Calculated properties

r2SCAN+rVV10 predicts that a gain peak (mostly the O-H stretch of hydrogen-bonded OH bonded to Hf) in the infrared difference spectrum (after less before, reacting groups only, field normal to the surface, 20 cm-1 line width) of the step O-Hf(C5H5)2Cl* + H2O → O-Hf(C5H5)2(OH)* + HCl (earlier: HfCp2Cl2 binds at O-H and loses Cl as HCl) on α-cristobalite SiO2(101) with a single-silanol density of 4.9 nm⁻² (cell covering 1.6 square nanometres) (remark: not checked against measurements; the product may have lower forms) has a height-matched single-line IR intensity gained per simulation cell of 25 km/mol.
HSE06 predicts that the S(O)–W(Hf) pair in monoclinic hafnium oxide (P2_1/c) (charge -1, spin 3/2, on the O site with 3 Hf at a mean 2.08 Å, about C1 symmetry, nucleus: Hf with 7 O at 2.05 to 2.31 Å, 3.13 Å from the atom with the most spin) (remark: hardly checked against measurements for such a metal; the isotropic part lacks core polarization) has a ¹⁷⁷Hf principal hyperfine coupling constant (smallest in magnitude) of 5.68 MHz, a hafnium-177 hyperfine interaction tensor eigenvalue with the middle absolute value of 5.95 MHz and a largest-magnitude principal value of the ¹⁷⁷Hf hyperfine tensor of 6.21 MHz.